First-principles data

| Crystal | Theory | Remark | Result |
|---|---|---|---|
| CCN* dissociation into CN* and C* on Ir(211) | RPBE//rev-vdW-DF2 | - | activation barrier from the adsorbed reactant 0.91 eV |
| the reaction SiH* → H* + Si* on Ru(10-11) | r²SCAN+rVV10//rev-vdW-DF2 | the same calculation in rev-vdW-DF2 missed its lab check; the saddle is mainly another motion than the bond's breaking | activation barrier from the adsorbed reactant 0.50 eV |
| reaction Mo(C6H6)2* → Mo(cyclo[CCHCHCHCHCH])(C6H6)* + H* on Mo(111) | r²SCAN+rVV10//rev-vdW-DF2 | the same calculation in rev-vdW-DF2 missed its lab check | activation barrier from the adsorbed reactant 0.61 eV; energy of the transition state relative to the gas-phase reactant -1.15 eV |
| the reaction CH3NH* → CH3N* + H* on Rh(111) | r²SCAN+rVV10//rev-vdW-DF2 | the same calculation in rev-vdW-DF2 missed its lab check; the slab's lower magnetic state isn't used | activation barrier from the adsorbed reactant 0.84 eV |